Task: estimate the DFT-r2SCAN result for LaSeS [Cm].
Answer: energy of mixing from LaSe2 and LaS2 in the Immm structure 16.29 meV/atom